{"formula": "CsTlK₂S₂", "sg": "Pmn2₁", "xc": "DFT (PBEsol)", "remark": "doubtful: the cell and its end members may not have kept one structure", "energy of mixing from CsKS and TlKS in the Pnma structure [meV/atom]": 1.890}